DFT results

Nd2CdGe2 [P4/mbm, no. 127], neutral cadmium-site vacancy, Cd-rich | r2SCAN | formation energy of the unrelaxed defect: 1.34 eV
Sc3Ga5O12 [Ia-3d, no. 230], gallium interstitial | HSE06 | transition level (3+/+) above E_v: 3.99 eV | transition level (3+/+) below E_c: 1.46 eV
rhombohedral LaAlO3 [R-3c, no. 167], defect pair of a lanthanum-site vacancy and a silicon substitutional on aluminum | HSE06 (remark: the host may rearrange around Si_Al–v_La(+1)) | binding energy of the complex (positive if bound) for Si_Al (q = +1) + V_La (q = 0) -> (Si_Al–V_La) (q = +1): 0.12 eV
HoMgIn [P-62m, no. 189], (11-21)-oriented surface, top layer MgIn, then Ho | r2SCAN | work function: 3.8 eV
SrGeO3 [P-1, no. 2], oxygen-site vacancy, Wyckoff position 2i (0.04, 0.41, 0.4), at the chemical potential limit that most favours the defect | r²SCAN with HSE06 band edges (remark: further charges may be stable) | defect formation energy ΔH_D,q (q = +2, E_F = E_V): -4.24 eV | defect formation energy ΔH_D,q (q = +1, E_F = E_V): -1.65 eV | defect formation energy ΔH_D,q (q = 0, E_F = E_V): 0.39 eV
monoclinic ZrO2, defect pair of a titanium substitutional on zirconium and a strontium substitutional on zirconium | HSE06 (remark: the host may rearrange around Sr_Zr–Ti_Zr(0)) | metastable acceptor ionization energy (0/-): 1.69 eV | metastable acceptor level (0/-) below E_c: 3.52 eV
C18H32CdN6O8 [C2, no. 5], oxygen-site vacancy, 4c site (0.04, 0.62, 0.17), in equilibrium with the host's decomposition products | r²SCAN+rVV10 with HSE06 band edges | formation energy with the Fermi level at midgap: 1.95 eV
tetragonal GeO2, defect pair of an oxygen-site vacancy and a nitrogen substitutional on oxygen | HSE06 (remark: N_O–v_O(+4) may not be converged) | transition level (4+/2+) above E_v: 0.16 eV | transition level (4+/2+) below E_c: 3.58 eV
YOF [Pnma], (100) surface, ending in F over Y | r2SCAN | offset of occupied surface levels above the VB edge: 0.28 eV | empty surface state depth below E_C: 1.16 eV | mean tensile surface stress (τ_11 + τ_22)/2: 1.0 N/m
Ta2Ni3S8 [Pbam, no. 55], manganese substitutional on nickel, on the 4g position, fractional coordinates 0.15, 0.27, 0 | r²SCAN with HSE06 band edges | number of unpaired electrons (q = +1): 4 | number of unpaired electrons (q = 0): 3
SrNi2B2 [Cmcm, no. 63], (001)-oriented surface, top layer half a layer of Sr, then B | r2SCAN | work function: 2.6 eV
CaVO3 [R-3c, no. 167], (01-12)-oriented surface, top layer CaO, then O and, on the other side, top layer O, then V | r2SCAN | mean E_surf: 1.22 J/m2 | directionally averaged mean tensile surface stress f: 1.2 N/m
La5Si3O13 [P63/m], (10-11) surface, ending in half a plane of O over La, O, half a plane of O and LaSiO, from the bulk band edges | r2SCAN | E_vac − E_CBM: 2.3 eV
SrTaF7 [P2_1/m, no. 11], erbium substitutional on strontium | r²SCAN with HSE06 band edges (remark: further charges may be stable) | N_unpaired (excluding 4f, q = +1): 0.00 | N_unpaired (excluding 4f, q = 0): 1
Sr2Si2Se5 [P2_1/c, no. 14], oxygen substitutional on selenium, lattice site 4e (0.09, 0.08, 0.94), growth environment where the defect forms most readily | r²SCAN+rVV10 with HSE06 band edges | defect formation energy ΔH_D,q (q = 0, E_F = E_V): 0.98 eV | defect formation energy ΔH_D,q (q = -2, E_F = E_V): 5.50 eV
Mg2Al2Se5 [P-3m1, no. 164] | r²SCAN+rVV10 | exfoliation energy normalised by in-plane area: 14.5 meV/Å^2 | E_exfol/atom: 21 meV/atom | depth of the monolayer valence band maximum below the vacuum level: 5.18 eV | electron affinity of an isolated layer: 3.21 eV | single-layer thickness (outermost atoms, center to center): 12.70 Å
MgAl2Se4 [R-3m, no. 166] | HSE06 | theoretical monolayer bandgap E_g: 2.25 eV
BaSrNb4O12 [P4/mmm, no. 123], (001)-oriented surface, top layer half a layer of BaO2, then Nb2O4 | r2SCAN | offset of occupied surface levels above the VB edge: 0.21 eV | mean tensile surface stress (τ_11 + τ_22)/2: 1.5 N/m
NbCoAs [Pnma, no. 62], silicon dissolved at low concentration | r2SCAN (remark: it replaces As) | dissolution energy at saturation: -0.21 eV | volume change of the host lattice: -2.2 Å³ per solute atom
TiPt8 [I4/mmm, no. 139], aluminum dissolved at low concentration | r2SCAN (remark: it replaces Ti) | dissolution energy at saturation: -0.04 eV | volume change of the host lattice: -1.2 Å³ per solute atom
BaGeSi3O9 [P-6c2, no. 188], oxygen-site vacancy, Wyckoff position 6k (0.41, 0.26, 0.25) | HSE06 (remark: further charges may be stable) | transition level (2+/0) above E_v: 2.55 eV | transition level (2+/0) below E_c: 3.45 eV
10H-ZnS [P6_3mc, no. 186], copper substitutional on zinc, 2b site (1/3, 2/3, 0.4), under the growth conditions most favorable for the defect | r²SCAN with HSE06 band edges | defect formation energy ΔH_D,q (q = +1, E_F = E_V): 0.55 eV | defect formation energy ΔH_D,q (q = 0, E_F = E_V): 0.54 eV | defect formation energy ΔH_D,q (q = -1, E_F = E_V): 1.73 eV
Heusler ScCu2Al, (100)-oriented surface, top layer half a layer of Cu, then ScAl | r2SCAN | mean tensile surface stress (τ_11 + τ_22)/2: 1.5 N/m
CaZrSi2O7 [C2, no. 5], nitrogen substitutional on oxygen, 2b position, fractional coordinates 0, 0.23, 0.5 | r²SCAN with HSE06 band edges | donor level (+/0) above E_v: 1.38 eV | donor ionization energy (+/0): 5.22 eV | acceptor ionization energy (0/-): 2.52 eV | acceptor level (0/-) below E_c: 4.08 eV